## Mo substituting for Ru at the Σ3 (112)[11̄0] symmetric tilt grain boundary in RuAl with the CsCl structure, one solute atom per 0.87 nm²
r²SCAN results
remark: not checked against measurements; the host has moments that may be an artifact
E_seg at the most stable segregation site, relative to a substitutional site in bulk RuAl (negative if bound): -0.69 eV